First-principles data

At the rev-vdW-DF2 level, CNH6F in R3m (remark: doubtful) shows a hole mass (harmonic mean over directions) of 3.979 m_e.

According to HLE17, C8O4S2 in Pnnm (remark: doubtful) has a hole mass (harmonic mean over directions) of 1.884 m_e.

At the DFT-r2SCAN level, WHfO5 in Pm ((001)-plane biaxial strain: -1%) (remark: doubtful) shows a hole mass (harmonic mean over directions) of 2.623 m_e.

At the LMBJ level, BiScO4 in Cmmm (at p = 6 GPa) shows a hole mass (harmonic mean over directions) of 2.062 m_e.

According to DFT-PBEsol, CrAgLiO4 in I-4 (remark: doubtful) has a hole mass (harmonic mean over directions) of 7.077 m_e.

At the DFT-PBEsol level, an isolated sheet of ScGeBiTe4 (ε_biax = +0.75% in plane) shows a hole mass (harmonic mean over directions) of 0.435 m_e, an energy relative to the unstrained cell of 0.677 meV/atom and a mean in-plane stress, positive in tension of 0.768 N/m.

According to DFT-PBEsol, Ruddlesden–Popper Ti2Sr3O7 in I4/mmm (-4.5% (110) biaxial strain, out-of-plane dimension fixed) has a hole mass (harmonic mean over directions) of 1.316 m_e, an energy relative to the unstrained cell of 69.39 meV/atom and a mean in-plane stress, positive in tension of -21.25 GPa.

According to HSE06+D3(BJ), CS2 in Cmce (at p = 4 GPa) (remark: doubtful) has a hole mass (harmonic mean over directions) of 0.785 m_e.

At the rev-vdW-DF2 level, SnCdSi2O6 in R-3 shows a hole mass (harmonic mean over directions) of 0.755 m_e.

According to rSCAN, AlLuO3 in R3m has a hole mass (harmonic mean over directions) of 0.861 m_e and a median energy of the optical transitions of 9.625 eV.

At the DFT-PBEsol level, TaSn2AlO6 in Fm-3m shows a hole mass (harmonic mean over directions) of 0.352 m_e and a median energy of the optical transitions of 5.192 eV.

At the TPSS level, BAlN2 in Pca2_1 ((001)-plane biaxial strain: +1.5%) shows a hole mass (harmonic mean over directions) of 0.660 m_e, an energy relative to the unstrained cell of 6.244 meV/atom and a mean in-plane stress, positive in tension of 8.401 GPa.

According to DFT-r2SCAN, Cu2BeGeS4 in Aem2 (remark: doubtful) has a hole mass (harmonic mean over directions) of 0.833 m_e.

According to LAK, ruthenocene (C10H10Ru) (shear strain of +4.5% between the [100] and [001] directions) (remark: doubtful) has a hole mass (harmonic mean over directions) of 5.745 m_e.

According to r²SCAN+D3(BJ), C5H8O3S2 in P21/c (remark: doubtful) has a hole mass (harmonic mean over directions) of 3.722 m_e.

At the rev-vdW-DF2 level, Pb4Sr2O4BrCl3 in P1 ((001)-plane biaxial strain: -2%) shows a hole mass (harmonic mean over directions) of 2.542 m_e, an energy relative to the unstrained cell of 3.557 meV/atom and a mean in-plane stress, positive in tension of -1.054 GPa.

At the DFT-r2SCAN level, KCN in R3m (at p = 20 GPa) (remark: doubtful) shows a hole mass (harmonic mean over directions) of 2.710 m_e.

At the DFT-r2SCAN level, CaSbO3 in R-3 (on the lattice of CaBiO3) (remark: doubtful) shows a hole mass (harmonic mean over directions) of 1.382 m_e.

According to PBEsol+D3, Ag2N2C2SO in Pm has a hole mass (harmonic mean over directions) of 0.789 m_e.

At the LAK level, ordered Mg0.5Zn0.5O in I-42d shows a hole mass (harmonic mean over directions) of 1.238 m_e.

At the r²SCAN+rVV10 level, Nb2O5 in P-1 (at p = 8 GPa) shows a hole mass (harmonic mean over directions) of 1.076 m_e.

According to DFT-PBEsol, ZnMg2O3 in I4/mmm (+1% (100) biaxial strain, out-of-plane dimension fixed) (remark: doubtful) has a hole mass (harmonic mean over directions) of 0.844 m_e.

At the WC level, pyrite-type PtN2 ((001)-plane biaxial strain: -0.8%) (remark: doubtful) shows a hole mass (harmonic mean over directions) of 0.274 m_e.

At the AM05 level, Li4CuBr5 in R3m (+1% uniaxial strain along [11-20]) shows a hole mass (harmonic mean over directions) of 1.288 m_e.